Computed values

Compound & Method & Remark & Formation energy relative to H$_2$O(g), CH$_4$(g) and H$_2$(g) [eV] \\
\hline
cyclo[CCCH2CH2CH(O)CH] adsorbed on W(110) & rev-vdW-DF2 & this method missed its lab check & 3.32 \\